Calculated properties

Task: estimate the HSE06 result for CoSbF5 (C2/c).
Answer: largest unsigned sphere-projected magnetic moment among cobalt sites 2.62 μ_B

Task: estimate the r2SCAN+rVV10 result for rhombohedral ScCeBa3S6 (No. 167).
Answer: max. atomic-sphere spin moment ms 0.97 μ_B

Task: estimate the r2SCAN result for tetragonal Al3Fe4 (No. 139).
Answer: C11 188 GPa, C12 134 GPa, C13 101 GPa, C33 228 GPa, C44 118 GPa and C66 112 GPa

Q: What does r2SCAN+rVV10 give for C5H11NNiO7S (P21)?
A: The net magnetization is 0.00 μ_B/atom.

Q: What does r2SCAN give for tetragonal IrFe8 (No. 139)?
A: The mean net atomic charge of Fe from Bader analysis is 0.13 e and the mean net atomic charge of Ir from Bader analysis is -1.07 e.

Task: estimate the r2SCAN result for tetragonal GaCa5 (No. 123).
Answer: electric field gradient Vzz at Ga -2.51 ×10²¹ V/m², electric field gradient asymmetry η at the gallium nucleus 0.00, Ga quadrupolar coupling constant CQ (absolute value) 10.4 MHz and highest nuclear quadrupole resonance frequency of gallium 5.18 MHz

Task: estimate the r2SCAN result for Ho7Co6Sn23 (P-3m1).
Answer: electric field gradient Vzz at Co -1.81 ×10²¹ V/m², electric field gradient asymmetry η at the cobalt nucleus 0.96, Co quadrupolar coupling constant CQ (absolute value) 18.4 MHz and highest nuclear quadrupole resonance frequency of cobalt 3.55 MHz

Q: What does r2SCAN+rVV10 give for SrLaI2Br2 (C2/c)?
A: The Fermi-level density of states g(EF) in the presence of SOC is 0.09 per eV per atom.